We ran r2SCAN molecular dynamics on the recoil ejection of HfF4 from the surface of rearranged form of bare monoclinic HfO2(001), then modified (O replaced by 2 F: 11.4 per nm²) (kick along the outward normal to the group HfF4 as a whole with ligands that it shared with its neighbours, which has 2 Hf-O, 1 Hf-F and 4 F-Hf bonds to the surface and whose Hf lies 1.22 Å below the highest atom, 1.06 nm² cell at 0 K, one trajectory after a recoil of 19.1 eV) (remark: may be off, as the trajectory didn't conserve energy well) and found that its pull-back force on HfF₄ at 363.11 fs is 0.25 eV/Å, its pull-back force on HfF₄ at 410.8 fs is -0.26 eV/Å and its pull-back force on HfF₄ at 456.25 fs is -0.06 eV/Å.